Calculated properties

At the r2SCAN + SOC level, C₂₀H₁₈Br₂O₄ (No. 2) shows an Eg (r2SCAN+SOC) of 2.96 eV.